When MgPt<sub>3</sub>O<sub>6</sub> (space group Cmmm) is calculated with r2SCAN+U, the mean atomic volume is 11.2 A^3/atom.

When BaMgSi (space group P4/nmm) is calculated with r2SCAN meta-GGA, the net magnetization is 0.00 Bohr magnetons per atom.

We ran r2SCAN+rVV10 on GeAs<sub>4</sub>Te<sub>5</sub> (space group P3m1) and found that its E<sub>f</sub> is 0.04 eV/atom.

When Lu3Cu4Si4 (space group Immm) is calculated with r2SCAN meta-GGA, the net magnetization is 0.00 Bohr magnetons per atom.